DFT results

ordered MgSe0.125S0.125Te0.75 (Pm), ε_[010] = +1%, uniaxial by PET-MAD-S 1.6+D3(BJ) (machine-learned potential) (remark: without LO-TO splitting) -> highest Γ-point phonon frequency 326 cm-1